Calculated properties

SbOF (antimony(III) oxyfluoride) (space group #166) was studied in GLLB-SC, where its computed band gap equals 5.7 eV.
YInW2O8 (space group P-3m1) was studied in DFT-HSE06, where its volume equals 20 Å³/atom.
K4Na4SOSe2 (space group #107) was studied in DFT-r2SCAN, where its highest zone-centre vibration of the computed cell equals 273.3 cm⁻¹.
Within DFT-PBEsol, Ca2Ga2O5 (space group #69) is found to have a shear modulus (Hill average) of 57.90 GPa, a Young's modulus (Hill average) of 151.3 GPa, a highest zone-centre vibration of the computed cell of 717.5 cm⁻¹, a Poisson's ratio (Hill average) of 0.307, a longitudinal speed of sound in a polycrystal of 6.754 km/s and a transverse speed of sound in a polycrystal of 3.566 km/s.